DFT results

[r²SCAN+rVV10] Os (0001) coating on MgF2 (110): separation between the metal and substrate slabs = 2.20 angstrom
[r²SCAN+rVV10] Ti (0001) coating on Bi2O3 (−101) (remark: the interface didn't stay intact): separation between the metal and substrate slabs = -0.28 angstrom
[r²SCAN+rVV10] K (110) coating on BeO (11−20): separation between the metal and substrate slabs = 2.93 angstrom
[r²SCAN+rVV10] W (110) coating on AlN (10−10): separation between the metal and substrate slabs = 2.08 angstrom